| Crystal | Space group | System | Method | Remark | Result |
|---|---|---|---|---|---|
| MoGeO₂ | C2/m | on the lattice of MoSnO2 | rVV10 | - | magnetization M 0.0 μB/atom |
| half-Heusler TaIrGe | - | +2% biaxial strain in the (110) plane, other dimensions held | HSE06 | - | calculated E_g (direct) 2.313 eV |
| HfPdAgAl intermetallic | F4̄3m | - | r2SCAN | without LO-TO splitting | highest optical phonon frequency at Γ 226 cm^-1 |
| VRh3 | Pm-3m | - | vdW-DF3-opt2 | - | enthalpy of formation -0.4 eV/atom |
| Ba2PtH4 | I4/mmm | - | PET-OMAD-S (machine-learned potential) | - | enthalpy of formation -0.6 eV/atom |
| Ta3Mo3Sb2 | R32 | - | rVV10 | - | density of states N(E) averaged over approximately E_F ± 0.2 eV 0.566 states/eV per atom |
| lead bismuth tin oxide (PbBi₂SnO₆) | R3 | - | HSE06 | - | calculated E_g (direct) 3.545 eV |
| B₂Al₂NAs₂P | P1 | - | HSE06 | - | average bond length from As to its 2 closest atoms 2.134 angstrom |
| CsLiTeO₄ | F4̄3m | - | v2-sregTM | doubtful | m_h* (harmonic average over directions) 2.502 m0 |
| Ca₂CdIBr₅ | Cm | - | rev-vdW-DF2 | - | calculated band gap 2.6 eV |
| PbCd₃S₂Te₂ | P3m1 | - | SCAN | - | electron band mass 0.20 m0 |
| Mn₂Ni₃Ag intermetallic | P4/mmm | - | PBEsol | - | single-crystal elastic constant C13 143.8 GPa; single-crystal elastic constant C33 207.0 GPa; single-crystal elastic constant C44 105.6 GPa; highest spin magnetic moment among all atomic sites 3.233 Bohr magnetons; ν_H 0.346 |
| VNIBr₃ | P1̄ | - | mBEEF | doubtful | electron band mass 5.38 m0 |
| rubidium potassium thallium iodide (Rb₂KTlI₄) | P2/m | -1.2% uniaxial strain along [100] | DD-r2SCANH | - | calculated E_g (direct) 5.596 eV |
| TiZr2Si2 | P4/mbm | - | SOGGA11 | - | density of states N(E) averaged over approximately E_F ± 0.2 eV 1.056 states/eV per atom |
| CaLaNiCu intermetallic | Amm2 | -4.5% uniaxial strain along [001] | PBEsol | - | density of states N(E) averaged over approximately E_F ± 0.2 eV 0.737 states/eV per atom; average band velocity magnitude at E_F 3.517 10⁵ m/s; energy difference ΔE with respect to the unstrained lattice 6.403 meV/atom; uniaxial tensile stress (negative in compression) -2.061 GPa |